perovskite CaPdH3 [Pm-3m] was studied in DFT (r2SCAN), where its volume per atom equals 10.1 Å3/atom.
Within r2SCAN+rVV10, Ge4SnTe5 [Immm] is found to have a plasmonic figure of merit −ε′/ε″ at 633 nm of 0.88, an α_s (opaque sample) of 23 %, a visible light transmittance of a 10 nm film of 9 %, a spectral width of the hyperbolic regime of 0.00 eV and an average interband contribution to Im(ε) in the 800–2500 nm range of 81.